According to PBE0-D3(BJ)/SMD//B3LYP-D4, the cleavage of the Si–H bond in the Si(OSiH3)(SiH3)2–H cluster model of native silicon oxide by HF2⁻ in aqueous solution (associative attack at 1 molar etchant, with 3 more water molecules included explicitly) (remark: this method missed its lab check; no saddle was found, so a constrained structure stands in for it) has a Gibbs energy of the first transition state relative to the separated reactants (Si-F forms, 25 °C) of 88.3 kJ/mol.
At the ωB97M-V/SMD//B3LYP-D4 level, Si–Si bond oxidation in SiF3-Si(SiH3)3 (Si cluster model) by aqueous HO2⁻ (stepwise oxidative pathway, 1 M etchant, 3 added explicit waters) (remark: this method missed its lab check; no saddle was found, so a constrained structure stands in for it) shows a Gibbs energy of the first transition state relative to the separated reactants (Si-O forms, 25 °C) of 19.7 kJ/mol.
At the LC-ωPBE-D3(BJ)/SMD//B3LYP-D4 level, aqueous germanium–hydrogen bond oxidation in the Ge(SiH3)2F–H cluster model of SiGe with HO2⁻ as the oxidizing agent (stepwise oxidative pathway, 1 M etchant, 3 added explicit waters) (remark: this method missed its lab check; no saddle was found, so a constrained structure stands in for it) shows a Gibbs energy of the first transition state relative to the separated reactants (Ge-O forms, 25 °C) of 14.0 kJ/mol.
According to ωB97M-V/C-PCM//B3LYP-D4, attack by H2O2, with retention of its O–O bond, that ruptures the Si–O bond of a Si(OSiH3)2F-OSiH3 cluster representing SiO2 in aqueous medium (associative attack at 1 molar etchant, with 3 more water molecules included explicitly) (remark: this method missed its lab check; in ωB97M-V/SMD it lies below a neighboring minimum, so is no barrier from that side) has a Gibbs energy of the first transition state relative to the separated reactants (Si-O forms and H transfer, 25 °C) of 60.9 kJ/mol.
At the r²SCAN-D4/SMD//B3LYP-D4 level, the aqueous cleavage of the Si-O bond of Si(OSiH3)(OH)2-OSiH3 (a cluster model of SiO2) by water (helped by NH4⁺) (associative attack at 1 molar etchant, with 3 more water molecules included explicitly) (remark: this method missed its lab check; in ωB97M-V/SMD it lies below a neighboring minimum, so is no barrier from that side) shows a Gibbs energy of the first transition state relative to the separated reactants (Si-O forms, 25 °C) of 62.1 kJ/mol and a Gibbs energy of the third transition state relative to the separated reactants (H transfer, 25 °C) of 70.5 kJ/mol.
According to LC-ωPBE-D3(BJ)/SMD//B3LYP-D4, the aqueous cleavage of the Si-Ge bond of SiH2F-GeH3 (a cluster model of SiGe) by OH⁻ (3 further explicit waters, etchant at 1 mol/L, associative path) (remark: this method missed its lab check; no saddle was found, so a constrained structure stands in for it; in ωB97M-V/SMD it lies below a neighboring minimum, so is no barrier from that side) has a Gibbs energy of the first transition state relative to the separated reactants (Si-O forms and H transfer, 25 °C) of 31.9 kJ/mol.
According to ωB97M-V/C-PCM//B3LYP-D4, the oxidation by aqueous H2O2 of the Si-Si bond at a (100)-like Si(OH)2-Si edge site of the H-terminated Si10 cage model of silicon (stepwise oxidative pathway, 1 M etchant, 3 added explicit waters) (remark: this method missed its lab check; in ωB97M-V/SMD it lies below a neighboring minimum, so is no barrier from that side) has a Gibbs energy of the first transition state relative to the separated reactants (Si-O forms and H transfer, 25 °C) of 72.5 kJ/mol.
According to ωB97M-V/SMD//B3LYP-D4, the aqueous cleavage of the Si-N bond of Si(SiH3)(NH2)2-NHSiH3 (a cluster model of silicon-rich nitride) by HF with H3O⁺ (3 further explicit waters, etchant at 1 mol/L, its parts already together, associative path) (remark: this method missed its lab check; in ωB97M-V/SMD it lies below a neighboring minimum, so is no barrier from that side) has a Gibbs energy of the first transition state relative to the separated reactants (Si-F forms, 25 °C) of -22.7 kJ/mol and a Gibbs energy of the third transition state relative to the separated reactants (H transfer, 25 °C) of -70.1 kJ/mol.
According to ωB97M-V/SMD//B3LYP-D4, B–O bond cleavage in BF2-OSi(OH)3 (a borosilicate glass cluster model) by H3PO4 in aqueous solution (associative attack at 1 molar etchant, with 3 more water molecules included explicitly) (remark: this method missed its lab check; no saddle was found, so a constrained structure stands in for it) has a Gibbs energy of the first transition state relative to the separated reactants (B-O forms and H transfer, 25 °C) of 16.1 kJ/mol and a Gibbs energy of the third transition state relative to the separated reactants (B-O breaks, 25 °C) of 42.0 kJ/mol.
According to PBE0-D3(BJ)/SMD//B3LYP-D4, Si-O bond breaking by H3PO4(aq) in SiO2 modeled as a SiF3-OSi(OSiH3)3 cluster (associative attack at 1 molar etchant, with 3 more water molecules included explicitly) (remark: this method missed its lab check; in ωB97M-V/SMD it lies below a neighboring minimum, so is no barrier from that side) has a Gibbs energy of the first transition state relative to the separated reactants (Si-O forms, 25 °C) of 19.9 kJ/mol and a Gibbs energy of the second transition state relative to the separated reactants (H transfer, 25 °C) of 34.8 kJ/mol.
According to LC-ωPBE-D3(BJ)/SMD//B3LYP-D4, the aqueous cleavage of the Si-Si bond of Si(OH)3-SiH3 (a cluster model of silicon) by water (helped by H3PO4) (3 further explicit waters, etchant at 1 mol/L, associative path) (remark: this method missed its lab check; in ωB97M-V/SMD it lies below a neighboring minimum, so is no barrier from that side) has a Gibbs energy of the first transition state relative to the separated reactants (Si-O forms, 25 °C) of 73.2 kJ/mol.
According to PBE0-D3(BJ)/SMD//B3LYP-D4, the SiH2F-H + H2O2 reaction (Si–H oxidation, aqueous) (stepwise oxidative pathway, 1 M etchant, 3 added explicit waters) (remark: this method missed its lab check; no saddle was found, so a constrained structure stands in for it; in ωB97M-V/SMD it lies below a neighboring minimum, so is no barrier from that side) has a Gibbs energy of the first transition state relative to the separated reactants (Si-O forms, 25 °C) of 23.6 kJ/mol.
At the LC-ωPBE-D3(BJ)/SMD//B3LYP-D4 level, aqueous-phase HF attack on a Ge(GeH3)(OH)2–H cluster representing germanium with cleavage of the Ge–H bond (associative attack at 1 molar etchant, with 3 more water molecules included explicitly) (remark: this method missed its lab check; in ωB97M-V/SMD it lies below a neighboring minimum, so is no barrier from that side) shows a Gibbs energy of the first transition state relative to the separated reactants (Ge-F forms and 2 H transfers, 25 °C) of 54.7 kJ/mol.
At the ωB97M-V/SMD//B3LYP-D4 level, the aqueous cleavage of the Si-Ge bond of SiH2(GeH3)-GeH3 (a cluster model of SiGe) by F⁻ with NH4⁺ (3 further explicit waters, etchant at 1 mol/L, its parts already together, direct path with no adduct) (remark: this method missed its lab check; no saddle was found, so a constrained structure stands in for it) shows a Gibbs energy of the first transition state relative to the separated reactants (Si-F forms and Si-Ge breaks, 25 °C) of 90.3 kJ/mol and a Gibbs energy of the second transition state relative to the separated reactants (Si-O forms, 25 °C) of 72.7 kJ/mol.
According to DLPNO-CCSD(T)/CBS//B3LYP-D4 plus ωB97M-V/SMD solvation, silicon–hydrogen bond hydrolysis by liquid water for silicon modeled as a SiH(SiH3)2-H cluster (associative mechanism, in pure water, 3 extra water molecules treated explicitly) (remark: this method missed its lab check; in ωB97M-V/SMD it lies below a neighboring minimum, so is no barrier from that side) has a Gibbs energy of the first transition state relative to the separated reactants (Si-O forms and 2 H transfers, 25 °C) of 139.8 kJ/mol.
According to ωB97M-V/SMD//B3LYP-D4, the aqueous oxidation of the Si-Si bond of SiH2(OH)-Si(GeH3)3 (a cluster model of SiGe) by peracetic acid (stepwise oxidative pathway, 1 M etchant, 3 added explicit waters) (remark: this method missed its lab check; in ωB97M-V/SMD it lies below a neighboring minimum, so is no barrier from that side) has a Gibbs energy of the first transition state relative to the separated reactants (Si-O forms and 2 H transfers, 25 °C) of 63.0 kJ/mol.
At the PBE0-D3(BJ)/SMD//B3LYP-D4 level, Ge-Ge bond oxidation by aqueous peracetic acid (Ge cluster model Ge(GeH3)F2-GeH3) (stepwise oxidative pathway, 1 M etchant, 3 added explicit waters) (remark: this method missed its lab check; in ωB97M-V/SMD it lies below a neighboring minimum, so is no barrier from that side) shows a Gibbs energy of the first transition state relative to the separated reactants (Ge-O forms and H transfer, 25 °C) of 37.1 kJ/mol.
According to ωB97M-V/C-PCM//B3LYP-D4, the aqueous cleavage of the Si-O bond of Si(OH)3-OGa(OH)2(H2O) (a cluster model of a silicate of Ga) by acid hydrolysis with H3O⁺ (3 further explicit waters, etchant at 1 mol/L, associative path) (remark: this method missed its lab check; in ωB97M-V/SMD it lies below a neighboring minimum, so is no barrier from that side; includes the metal's uptake of water; the metal may hold too few waters; forms with a further bridge, which can be much lower, were left out) has a Gibbs energy of the first transition state relative to the separated reactants (Si-O forms, 25 °C) of 44.0 kJ/mol.
According to PBE0-D3(BJ)/SMD//B3LYP-D4, Ge-H scission by HF (aq., Ge(SiH3)2F-H cluster for SiGe) (associative attack at 1 molar etchant, with 3 more water molecules included explicitly) (remark: this method missed its lab check; in ωB97M-V/SMD it lies below a neighboring minimum, so is no barrier from that side) has a Gibbs energy of the first transition state relative to the separated reactants (Ge-F forms and H transfer, 25 °C) of 35.2 kJ/mol.
According to ωB97M-V/C-PCM//B3LYP-D4, the aqueous cleavage of the Ge-Si bond of Ge(OSiH3)2(SiH3)-SiH3 (a cluster model of SiGe under its native oxide) by HF2⁻ (3 further explicit waters, etchant at 1 mol/L, associative path) (remark: this method missed its lab check; no saddle was found, so a constrained structure stands in for it) has a Gibbs energy of the first transition state relative to the separated reactants (Ge-F forms, 25 °C) of 55.9 kJ/mol, a Gibbs energy of the second transition state relative to the separated reactants (Ge-Si breaks, 25 °C) of 148.1 kJ/mol and a Gibbs energy of the third transition state relative to the separated reactants (Ge-F forms and 2 H transfers, 25 °C) of 140.9 kJ/mol.
At the PBE0-D3(BJ)/SMD//B3LYP-D4 level, the H3O⁺-promoted hydrolysis of the Si–N bond of the Si3N4 model cluster SiH(OH)2-NHSiH3 in water (associative attack at 1 molar etchant, with 3 more water molecules included explicitly) (remark: this method missed its lab check; the vibrations don't confirm a saddle) shows a Gibbs energy of the first transition state relative to the separated reactants (Si-O forms, 25 °C) of 41.8 kJ/mol.
According to PBE0-D3(BJ)/SMD//B3LYP-D4, Si–O scission in SiO2 by F⁻(aq) with NH4⁺(aq) (cluster model: SiF3-OSiH3) (microsolvated by 3 additional H2O, c(preassociated etchant) = 1 mol/L, associative path) (remark: this method missed its lab check; no saddle was found, so a constrained structure stands in for it; in ωB97M-V/SMD it lies below a neighboring minimum, so is no barrier from that side) has a Gibbs energy of the first transition state relative to the separated reactants (Si-F forms, 25 °C) of 26.0 kJ/mol.
At the PBE0-D3(BJ)/SMD//B3LYP-D4 level, aqueous-phase scission of the silicon–germanium bond in SiH2F-GeH3 (a molecular model for SiGe) by the F⁻ ion (associative attack at 1 molar etchant, with 3 more water molecules included explicitly) (remark: this method missed its lab check; no saddle was found, so a constrained structure stands in for it; in ωB97M-V/SMD it lies below a neighboring minimum, so is no barrier from that side) shows a Gibbs energy of the first transition state relative to the separated reactants (Si-F forms, 25 °C) of 31.4 kJ/mol.
According to r²SCAN-D4/SMD//B3LYP-D4, Si–Ge bond oxidation by aqueous HO2⁻ in the Si(OSiH3)2(GeH3)-GeH3 cluster model of native-oxide-covered SiGe (stepwise oxidative pathway, 1 M etchant, 3 added explicit waters) (remark: this method missed its lab check; no saddle was found, so a constrained structure stands in for it) has a Gibbs energy of the first transition state relative to the separated reactants (Si-O forms, 25 °C) of 32.7 kJ/mol.
According to ωB97M-V/C-PCM//B3LYP-D4, SiH(GeH3)F-H + HF2⁻ (aqueous Si-H cleavage, SiGe cluster model) (associative attack at 1 molar etchant, with 3 more water molecules included explicitly) (remark: this method missed its lab check; in ωB97M-V/SMD it lies below a neighboring minimum, so is no barrier from that side) has a Gibbs energy of the first transition state relative to the separated reactants (Si-F forms and H transfer, 25 °C) of 26.4 kJ/mol.
At the ωB97M-V/SMD//B3LYP-D4 level, the oxidation of the Si-Si linkage in SiH2(OH)-SiH(SiH3)2 (a molecular model of silicon) in aqueous media with H2O2 as the oxidant (stepwise oxidative pathway, 1 M etchant, 3 added explicit waters) (remark: this method missed its lab check; in ωB97M-V/SMD it lies below a neighboring minimum, so is no barrier from that side) shows a Gibbs energy of the first transition state relative to the separated reactants (Si-O forms and H transfer, 25 °C) of 69.2 kJ/mol.
At the LC-ωPBE-D3(BJ)/SMD//B3LYP-D4 level, the aqueous cleavage of the Si-O bond of Si(OH)3-OH by H2O2 (keeping its O-O bond) (associative attack at 1 molar etchant, with 3 more water molecules included explicitly) (remark: this method missed its lab check; in ωB97M-V/SMD it lies below a neighboring minimum, so is no barrier from that side) shows a Gibbs energy of the first transition state relative to the separated reactants (Si-O forms and H transfer, 25 °C) of 73.9 kJ/mol and a Gibbs energy of the second transition state relative to the separated reactants (H transfer, 25 °C) of 73.0 kJ/mol.
At the r²SCAN-D4/SMD//B3LYP-D4 level, the aqueous cleavage of the Ge-Ge bond of Ge(GeH3)(SiH3)(OH)-GeH3 (a cluster model of SiGe) by HF2⁻ (3 further explicit waters, etchant at 1 mol/L, direct path with no adduct) (remark: this method missed its lab check; no saddle was found, so a constrained structure stands in for it) shows a Gibbs energy of the first transition state relative to the separated reactants (Ge-F forms and Ge-Ge breaks, 25 °C) of 120.9 kJ/mol.
According to PBE0-D3(BJ)/SMD//B3LYP-D4, the aqueous oxidation of the Si-Si bond of SiH2(OH)-SiH2F (a cluster model of silicon) by H2O2 (3 further explicit waters, etchant at 1 mol/L, multistep oxidation) (remark: this method missed its lab check; in ωB97M-V/SMD it lies below a neighboring minimum, so is no barrier from that side) has a Gibbs energy of the first transition state relative to the separated reactants (Si-O forms and H transfer, 25 °C) of 25.0 kJ/mol.
At the ωB97M-V/C-PCM//B3LYP-D4 level, the aqueous cleavage of the Si-O bond of Si(CH2Cl)(OH)2-OSiH3 (a cluster model of a low-k film or a silane's monolayer) by water (associative mechanism, in pure water, 3 extra water molecules treated explicitly) (remark: this method missed its lab check; in ωB97M-V/SMD it lies below a neighboring minimum, so is no barrier from that side) shows a Gibbs energy of the first transition state relative to the separated reactants (Si-O forms and 2 H transfers, 25 °C) of 94.0 kJ/mol, a Gibbs energy of the second transition state relative to the separated reactants (H transfer, 25 °C) of 83.7 kJ/mol and a Gibbs energy of the third transition state relative to the separated reactants (Si-O breaks, 25 °C) of 78.0 kJ/mol.
According to PBE0-D3(BJ)/SMD//B3LYP-D4, aqueous-phase oxidation by peroxyacetic acid of the Si-Si bond in silicon modeled as a SiHF2-SiH3 cluster (stepwise oxidative pathway, 1 M etchant, 3 added explicit waters) (remark: this method missed its lab check; in ωB97M-V/SMD it lies below a neighboring minimum, so is no barrier from that side) has a Gibbs energy of the first transition state relative to the separated reactants (Si-O forms and H transfer, 25 °C) of 28.3 kJ/mol.
According to LC-ωPBE-D3(BJ)/SMD//B3LYP-D4, the aqueous cleavage of the Si-N bond of SiF3-N(SiH3)2 (a cluster model of silicon nitride) by water (3 further explicit waters, in pure water, associative path) (remark: this method missed its lab check; no saddle was found, so a constrained structure stands in for it) has a Gibbs energy of the first transition state relative to the separated reactants (Si-O forms and H transfer, 25 °C) of 32.8 kJ/mol.